Calculated properties

HSE06 gives interstitial O in amorphous InGaZnO4 of low density (5.24 g/cm³) (at a site where it rests at charge 0 as a peroxide ion, with O bonded to Ga at 1.93 Å, In at 2.14 Å, and O bonded to In at 2.24 Å, Zn at 2.31 Å, In at 2.31 Å) (remark: a learned potential made the glass; not checked against measurements, and a related check on crystals missed; a single hole may be bound too weakly; one site in one model) an effective U parameter (correlation energy) of -0.54 eV.
DD-PBE0 gives O at an interstitial site in amorphous In-Ga-Zn oxide (In:Ga:Zn = 5:1:6 at. ratio) (site whose relaxed q = 0 state is a peroxy group, bonds in Å: first O to Ga 1.88 and Zn 1.98, second O to Zn 1.98 and 2.01) (remark: a learned potential made the glass; not checked against measurements, and a related check on crystals missed; a single hole may be bound too weakly; one site in one model; includes a lasting rearrangement of the glass) an effective U parameter (correlation energy) of -0.94 eV.